Calculated properties

[HSE06] AgCuCdSiSe4 [I-4]: calculated bandgap = 1.37 eV